{"formula": "wurtzite AlN", "sg": "P63mc", "case": "zinc-carbon pair (Zn_Al–C_N), charge -1, spin 1/2, about C3v symmetry, nucleus: Al with 4 N at 1.86 to 1.90 Å, 4.89 Å from the atom with the most spin, mean of 3 alike", "xc": "DFT-HSE06", "remark": "the isotropic part lacks core polarization", "principal ²⁷Al hyperfine value (smallest in size) [MHz]": 3.25, "principal ²⁷Al hyperfine value (middle in size) [MHz]": 3.49, "principal ²⁷Al hyperfine value (largest in size) [MHz]": 5.77}
{"formula": "C", "sg": "Fd-3m", "case": "interstitial Co, charge -1", "xc": "HSE06 (partly with r2SCAN force constants) + T-matrix", "remark": "not checked against measurements; from a small supercell, whose images affect the defect strongly", "lowest resonant phonon-scattering frequency (sharp or broad, from the scattering phase shifts) [THz]": 6.0}
{"formula": "thermal ALD of TiSi2 on Si-terminated C49-TiSi2(021) (axes a < c < b) from Ti(N(CH3)2)2Cl2, then SiH4, then H2", "case": "doses: 10 Pa for 2 s then 100 Pa for 10 s then 100 Pa for 10 s, with 5 s purges", "xc": "a mean-field microkinetic model on optB88-vdW//rev-vdW-DF2 (worse than guessing on published processes)", "remark": "this model missed its lab check; growth from the precursor alone may be false; the model has no sink for the precursor's carbon, so any that stays limits growth; some by-products' volatility is assumed; no growth of TiSi2, with solid Si3N4 favoured; that may be false, as this functional puts deposition too far uphill; the precursor alone deposits more if its residues can form a compound", "net Si growth per cycle (300 °C) [atoms/nm²]": 0.16, "net Ti growth per cycle (300 °C) [atoms/nm²]": 0.080}
{"formula": "amorphous GaZnO_x (Ga/Zn = 1/1)", "case": "O atom (bonded to 1 Ga and 3 Zn; 3.46 Å from the defect) at interstitial H (charge -1; as H on metal; nearest metals Zn at 1.7 Å, Ga at 1.8 Å, Zn at 2.6 Å, Ga at 2.7 Å and Zn at 2.7 Å)", "xc": "HSE06 on r2SCAN geometries", "remark": "such values missed their lab check; a learned potential made the glass; usually not the lowest form at this charge; the sign means little, as η is near 1", "quadrupole coupling C_Q of ¹⁷O [MHz]": -2.97}
{"formula": "a free-standing (-111) film of 6 cation layers cut from monoclinic (P21/c) ZrO2", "case": "bare, doped with 1 Y for Zr and 1 interstitial H per 44 Å² cell, dopants in the second cation layer", "xc": "one-shot HSE06 on r2SCAN+rVV10 orbitals and geometries", "remark": "not checked against measurements; the k-mesh can miss a band edge", "ionisation energy (face near the dopants) [eV]": 7.53, "ionisation energy (far face) [eV]": 7.45, "electron affinity (face near the dopants) [eV]": 2.55, "electron affinity (far face) [eV]": 2.47, "computed band gap (counting any surface states) [eV]": 5.0}
{"formula": "amorphous In-Zn oxide (In:Zn = 1:1)", "case": "O atom (bonded to 4 In; 3.15 Å from the defect) at interstitial H (charge -1; as H on metal; nearest metals In at 1.9 Å, In at 2.0 Å, In at 2.6 Å, In at 3.2 Å and In at 3.5 Å)", "xc": "LAK on r2SCAN geometries", "remark": "such values missed their lab check; a learned potential made the glass; usually not the lowest form at this charge", "quadrupole coupling C_Q of ¹⁷O [MHz]": -1.90}
{"formula": "a shorted capacitor of polar (Pca21) Hf0.5Zr0.5O2 (001) between O-ended IrO2(100) electrodes", "case": "8 cation planes thick, ordered alloy, rutile IrO2 strained to fit the film, abrupt single-domain model, polarization counted from cubic fluorite, with 1 O added for each outermost cation at its top interface, at the bottom electrode", "xc": "LDA on r2SCAN+rVV10 geometries", "remark": "the same calculation in r2SCAN+rVV10 missed its lab check; carriers spilled into the film in r2SCAN+rVV10, so barriers and fields reflect a pinned band edge, not the interface; includes any change in the interface's bonding", "change in the electron barrier on polarization switching (pointing away from the electrode minus toward it) [eV]": 1.76}
{"formula": "gas-phase addition of CH3OH to OsO4 to form OsO3(CH3O)(OH)", "xc": "CCSD(T)//ωB97X-D3(BJ)", "remark": "not checked against measurements; its basis overbinds saddles with such heavy atoms, so the barrier is probably too low", "activation enthalpy at 298 K (from separated reactants, singlet path) [kJ/mol]": 95.2}
{"formula": "Ga vacancy with added H near the interface of Al2O3 on GaN(0001)", "case": "in the GaN, 3.4 Å away from interface 1 with Al2O3, gallium face (0001)", "xc": "DFT-r2SCAN", "remark": "one site in one model; the defect moves or rebonds away from this site; this method missed its lab check", "N-H bond length (charge state +3) [Å]": 1.039, "harmonic N-H stretch wavenumber (charge state +3) [cm-1]": 2959, "anharmonic N-H stretch wavenumber (charge state +3) [cm-1]": 2558, "harmonic N-D stretch wavenumber (charge state +3) [cm-1]": 2162, "anharmonic N-D stretch wavenumber (charge state +3) [cm-1]": 1958}
{"formula": "bare W(110)", "case": "surface W atom (bonded to 10 W, and to Mo of the adsorbate; level with the adsorbate-free surface's top heavy atom) beside reacted Mo(NtBu)2(NMe2)2 (split into C10H24MoN3 (on W) and C2H6N (on W)), coverage 0.67 per nm²", "xc": "r2SCAN on r2SCAN+rVV10 geometries", "remark": "other products may be lower", "Bader charge of W (ground state) [e]": 0.00, "Bader charge of W (with the core hole, counting its charge) [e]": -0.62}
{"formula": "transition state of the gas-phase ligand exchange SiF4 + Si(CH3)3(N(CH3)2) → SiF3N(CH3)2 + SiF(CH3)3", "case": "singlet PES", "xc": "ωB97X-D3(BJ)", "Si-F distance (breaking bond) [Å]": 1.90, "Si-F Mayer bond order (breaking bond)": 0.54, "Si-N distance (breaking bond) [Å]": 2.14, "Si-N Mayer bond order (breaking bond)": 0.51, "Si-N distance (forming bond) [Å]": 1.80, "Si-N Mayer bond order (forming bond)": 0.89}
{"formula": "subsurface interstitial F under the Ni/Si-terminated NiSi(010) surface", "case": "axes b < a < c, 1.7 F atoms/nm², most stable site 2.15 to 4.3 Å deep", "xc": "rev-vdW-DF2", "remark": "this method missed its lab check on pure metals", "absorption energy (F taken from gaseous HF minus ½ H2, negative if exothermic) [eV]": 2.80, "energy relative to F on the surface [eV]": 4.37}
{"formula": "amorphous In-Ga-Zn oxide (In:Ga:Zn = 2:1:2)", "case": "O atom (bonded to 2 In, 1 Ga and 1 Zn; 3.75 Å from the defect) at interstitial H (charge +1; as a hydroxyl; nearest metals Zn at 2.5 Å, In at 2.7 Å, Zn at 2.7 Å, In at 2.8 Å and In at 3.5 Å)", "xc": "HSE06 on r2SCAN geometries", "remark": "such values missed their lab check; a learned potential made the glass; includes a lasting rearrangement of the glass", "quadrupole coupling C_Q of ¹⁷O [MHz]": 1.76}
{"formula": "fluorinated rutile SnO2(110) surface with F coverage of 9.3 nm⁻²", "case": "ligand transfer F* + Si(CH3)4 → CH3* + SiF(CH3)3, which hands CH3 to a top Sn atom (originally bonded to 5 O and 1 F), 1.29 nm² surface cell", "xc": "r2SCAN+rVV10", "remark": "sensitive to the slab's thickness; the product has a lower form", "zero-point correction to the reaction energy (from the separated reactants to the separated products) [eV]": 0.02}
{"formula": "Mo3Si", "sg": "Pm-3n", "case": "vacancy-mediated migration of copper, Mo-site substitutional–vacancy pair, vacancy also on the Mo site", "xc": "RPBE on r2SCAN geometries", "remark": "not checked against measurements", "solute-vacancy binding energy (positive if they attract) [eV]": 0.59}
{"formula": "the reaction ScCp2* → Sc(Cp)* + (Cp)* on Sc/Si-terminated ScSi(010) (axes c < a < b)", "xc": "optB88-vdW//rev-vdW-DF2", "remark": "the same calculation in rev-vdW-DF2 missed its lab check; DFT didn't follow the whole path", "activation barrier from the adsorbed reactant [eV]": 1.18}
{"formula": "β-Si3N4", "case": "substitutional technetium on the silicon site, μ_tot(q = -3) = 0 μB, μ_tot(q = -4) = 1 μB, q = -4 in a metastable atomic configuration", "xc": "HISS", "remark": "one charge is never the lowest (negative U); an unsure charge correction; such barriers missed their lab check, and real ones can be far lower", "classical capture barrier from the configuration-coordinate curves (electron capture at charge -3) [eV]": 0.18, "Marcus capture barrier (electron capture at charge -3) [eV]": 0.17}
{"formula": "reaction Rh(EtCp)* + H* → Rh* + EtCpH* on Rh(100)", "case": "EtCpH: 1-ethylcyclopentadiene", "xc": "harmonic transition-state theory on r2SCAN+rVV10//rev-vdW-DF2", "remark": "the same calculation in rev-vdW-DF2 missed its lab check on barriers; the path may rise further; only an estimate, as no saddle converged", "log10 of the forward rate constant in s⁻¹ (200 °C, per site at unit coverages)": -9.5, "log10 of the forward rate constant in s⁻¹ (300 °C, per site at unit coverages)": -5.9, "log10 of the forward rate constant in s⁻¹ (400 °C, per site at unit coverages)": -3.3, "log10 of the backward rate constant in s⁻¹ (300 °C, per site at unit coverages)": 0.0}
{"formula": "amorphous In-Ga-Zn oxide (In:Ga:Zn = 5:1:3)", "case": "In atom (neighbours O at 2.07, 2.09, 2.09, 2.16 and 2.24 Å; nearest metal Zn at 2.98 Å; 2.87 Å from the defect) at interstitial H (charge +1; as a hydroxyl; nearest metals Ga at 2.5 Å, In at 2.6 Å, In at 2.6 Å, In at 2.9 Å and In at 3.1 Å)", "xc": "DFT-r2SCAN", "remark": "not checked against measurements; a learned potential made the glass; without the cell's charged background, about 0.2 eV higher per unit of positive charge; with the core hole its sign may differ", "initial-state In 1s binding-energy shift (relative to its element's mean in the defect-free film) [eV]": 0.15, "initial-state In 1s binding-energy shift (relative to the same atom without the defect) [eV]": 0.40}
{"formula": "amorphous In-Ga-Zn oxide (In:Ga:Zn = 5:1:6)", "case": "Zn atom (bonded to 4 O; 3.15 Å from the defect) at an O vacancy holding one H (charge -1; as H on metal; the missing O was bonded to 3 In and 1 Zn; nearest metals Zn at 1.7 Å, In at 1.9 Å, In at 2.7 Å, Zn at 3.1 Å and In at 3.2 Å)", "xc": "HSE06 on r2SCAN geometries", "remark": "such values missed their lab check; a learned potential made the glass; metals trap two of the electrons, and in HSE06 such forms are almost never as stable as charge +1", "quadrupole coupling C_Q of ⁶⁷Zn [MHz]": -16.6}
{"formula": "O vacancy near the interface of HfO2/SiO2 on Si(001) (model 2)", "case": "0.6 Å deep in a-SiO2 beyond interface no. 3 (second interface of SiO2 with HfO2), 1 Hf and 1 Si around the site", "xc": "HISS", "remark": "one site in one model; shallow levels aren't counted; a nearby site is lower; a lower state of another sort isn't counted", "stable charge with the Fermi level at the VBM of Si [e]": 2, "stable charge with the Fermi level at the CBM of Si [e]": 0.00}
{"formula": "amorphous In-Ga-Zn-O (In:Ga:Zn = 2:3:1)", "case": "Zn atom (bonded to 4 O; 2.56 Å from the defect) at interstitial H (charge -1; as H on metal; nearest metals Ga at 1.9 Å, Ga at 2.0 Å, In at 2.0 Å, Zn at 2.6 Å and In at 3.3 Å)", "xc": "DFT-r2SCAN", "remark": "such values missed their lab check; a learned potential made the glass; usually not the lowest form at this charge", "quadrupole coupling C_Q of ⁶⁷Zn [MHz]": 23.1, "field-gradient asymmetry η": 0.60}
{"formula": "amorphous GaZnO_x (Ga/Zn = 2/1)", "case": "Ga atom (bonded to 4 O; 3.66 Å from the defect) at an O vacancy (charge 0; the missing O was bonded to 2 Ga and 2 Zn; nearest metals Zn at 2.1 Å, Ga at 2.2 Å, Ga at 2.2 Å, Zn at 2.3 Å and Ga at 3.5 Å)", "xc": "DFT-r2SCAN", "remark": "not checked against measurements; a learned potential made the glass; with the core hole its sign may differ", "initial-state Ga 1s binding-energy shift (relative to its element's mean in the defect-free film) [eV]": -0.06, "initial-state Ga 1s binding-energy shift (relative to the same atom without the defect) [eV]": 0.09}
{"formula": "aqueous conversion of [Hf(C2H4NO2)(OH)(H2O)4]²⁺ (pentagonal bipyramidal, singlet, ligand bound by 1 O on N and 1 carbonyl O, protonated at amide N) to [Hf(C2H4NO2)(OH)(H2O)5]²⁺ (dodecahedral, singlet, ligand bound by 1 O on N and 1 carbonyl O, protonated at amide N)", "case": "balanced by liquid water; ligand, in any protonation state: acetohydroxamate", "xc": "r2SCAN-D4/SMD//B3LYP-D4 with no outer waters", "remark": "not checked against measurements", "standard Gibbs energy change at 25 °C [kJ/mol]": 14.3}